Calculated properties

Task: estimate the r²SCAN result for an additional Cu atom dissolved in a-SiC:H (42% H) (defect charge +1, ensemble average over cells) (remark: the glass is a bond-switching model).
Answer: strain energy of the glass (at the transition state of migration) 1.53 eV